With DD-PBE0 on HSE06 geometries, we obtain for N on Si's site next to Pt on Si's site in diamond cubic Si (Fd-3m) (charge 0, spin 1/2, about C1 symmetry, nucleus: Si with 4 Si at 2.35 to 2.37 Å, 3.83 Å from the atom with the most spin) (remark: this charge is never the stable one) a net unpaired spin inside the atomic Voronoi polyhedron of 0.044 electrons.
Calculations on oxygen incorporated on the carbon sublattice adjacent to a fluorine interstitial defect (O_C–Fᵢ) in 4H-carborundum (4H polytype, charge 0, spin 1/2, on the quasi-cubic site of C, about Cs symmetry, nucleus: Si with 4 C at 1.89 to 1.90 Å, 3.3 Å from the atom with the most spin) with DD-PBE0 on HSE06 geometries yield a net unpaired spin inside the atomic Voronoi polyhedron of 0.019 electrons.
With DD-PBE0 on HSE06 geometries, we obtain for a titanium interstitial defect (Tiᵢ) in monoclinic hafnium(IV) oxide (charge +1, spin 1/2, about Ci symmetry, nucleus: Ti with 6 O at 2.02 to 2.52 Å and 2 Hf at 2.51 Å, part of the defect and with the most spin) a net unpaired spin inside the atomic Voronoi polyhedron of 0.686 electrons.